DFT results

| Formula | Symmetry | Case | Theory | Result |
|---|---|---|---|---|
| Mg<sub>4</sub>ThN<sub>4</sub> | I4/m | - | r2SCAN | volume 12.9 Å³/atom |
| RhAuSn<sub>4</sub> | P4/mmm | (102) facet | r2SCAN | surface energy 0.61 J/m2 |
| Cs<sub>2</sub>KGaF<sub>6</sub> | R-3m | - | r²SCAN+rVV10 | calculated least direct gap 7.07 eV |
| Ni3Be2 | P4/mmm | - | r2SCAN | density 7.13 g/cm³; energy above competing phases 9 meV/atom; cohesive energy 4.67 eV/atom; states at Fermi level 0.49 per eV per atom |
| BaMgVN<sub>3</sub> | Cmcm | - | r2SCAN | density 5.11 g/cm³; energy above competing phases 176 meV/atom; cohesive energy 4.85 eV/atom |
| AsSe<sub>2</sub> | C2 | - | r²SCAN+rVV10 | volume 26.5 Å³/atom |
| LiPa<sub>3</sub>O<sub>8</sub> | I4/mmm | - | r2SCAN | volume 12.6 Å³/atom |
| LiGdSi<sub>2</sub>N<sub>4</sub> | I-4 | - | r²SCAN+U, at the excited state's structure | depth of Ce³⁺'s 5d level below the conduction band 0.76 eV |